Simulation summary

crystal; space group; functional; remark; DOS within ~0.4 eV of E_F [states/eV per atom]
Ba3Nb4O12; Im-3m; SOGGA; doubtful: the k-mesh, or the interpolation on it, may be too coarse; 0.173